TlAlO2 [R32] | r²SCAN+rVV10 | density: 7.48 g/cm3 | E_hull (compound itself excluded from the hull): -2 meV/atom | atomization energy per atom: 5.31 eV atom⁻¹